First-principles data

## LiLu2O6Ru (P21/c, no. 14), under uniaxial strain of -2.4% in the [010] direction
HISS results
magnetization M: 0.30 μB/atom